First-principles data

Within PBEsol, the (0 0 1) face of CdGa₂SnO₆ (C2/c, #15) (film 8.3 angstroms in thickness) is found to have an ionization energy of 6.23 eV.
Within r²SCAN+D4, the (0 1 0) face of MgCdSSe (Cm, #8) (film 6.3 angstroms in thickness) is found to have an ionization energy of 6.25 eV.
Within r2SCAN, the (1 0 0) face of CsGaBr₄ (Pnma, #62) (film 12.2 angstroms in thickness) is found to have an ionization energy of 7.00 eV.
Within r²SCAN+rVV10, a 2D form of NbSeSI₂ (P1̄, #2) (2-layer slab) is found to have an ionization energy of 5.42 eV.
The (010) surface of Hg3STe2 (Cmc21) (7.7 Å film) was studied in TASK, where its ionization energy equals 5.25 eV.
Within HISS, the (112̄0) face of TlNiGaF₆ (P312, #149) (film 5.2 angstroms in thickness) is found to have an ionization energy of 8.18 eV.
Within HSE03, the (1 1 0) face of RbLiZnO₂ (C2/m, #12) (film 12.7 angstroms in thickness) is found to have an ionization energy of 3.95 eV.
Within MS0, the (0 1 0) face of Ga₂AlAsTe₃ (Cm, #8) (film 4.1 angstroms in thickness) is found to have an ionization energy of 5.71 eV.
The (0 1 0) face of double perovskite Ca₂AlNbO₆ (film 5.4 angstroms in thickness) was studied in HISS, where its ionization energy equals 6.63 eV.
Within r2SCAN, the (101̄0) face of UBi₂O₆ (P3̄m1, #164) (film 10.0 angstroms in thickness) is found to have an ionization energy of 6.34 eV.
The (0 1 0) face of CsKZnSn (Ama2, #40) (film 12.3 angstroms in thickness) was studied in r2SCAN, where its ionization energy equals 2.22 eV.
Within r²SCAN+rVV10, the (001) surface of Gd2S3-type Y2O3 (Pnma) (19.2 Å film) is found to have an ionization energy of 4.09 eV.
The (112̄0) face of LaTlSSe (R3m, #160) (film 6.4 angstroms in thickness) was studied in rMS-RPBEl, where its ionization energy equals 4.13 eV.
A neutral Te vacancy (site 6 of 6) in a sheet of InGa2Te3 (36-atom cell) was studied in r²SCAN-L, where its ionization energy equals 5.21 eV.
Within HSE06, the (0 0 1) face of FeNb₂O₆ (C2/m, #12) (film 6.0 angstroms in thickness) is found to have an ionization energy of 5.06 eV.
Within r2SCAN, the (112̄0) face of K₂CuIrH₆ (P3̄m1, #164) (film 5.6 angstroms in thickness) is found to have an ionization energy of 3.22 eV.
Within r2SCAN, the (1 0 0) face of Ag₂Ga₂SSe₃ (C2, #5) (film 10.9 angstroms in thickness) is found to have an ionization energy of 6.33 eV.
Within PBEsol, the (110) surface of Li4IrO4 (I4/m) (10.1 Å film) (remark: not the ground state) is found to have an ionization energy of 4.15 eV.
Within r²SCAN+rVV10, the (10-10) surface of ScGaO3 (P63/mmc) (5.7 Å film) is found to have an ionization energy of 6.01 eV.
Within HSE06, the (112̄0) face of YScCS (P6₃mc, #186) (film 3.5 angstroms in thickness) is found to have an ionization energy of 4.04 eV.
Within HSE06, the (0001) face of 1T-Li₂NiO₂ (film 9.9 angstroms in thickness) is found to have an ionization energy of 3.95 eV.
Within PBEsol, the (1 0 0) face of Cs₂CdAsH (P2₁/m, #11) (film 21.7 angstroms in thickness) is found to have an ionization energy of 2.27 eV.
The (1 0 0) face of tetragonal AgTaO₃ (film 11.0 angstroms in thickness) was studied in LDA, where its ionization energy equals 6.57 eV.
The (11-20) surface of LiBC (P63/mmc) (6.9 Å film) was studied in HSE06@PBE, where its ionization energy equals 4.76 eV.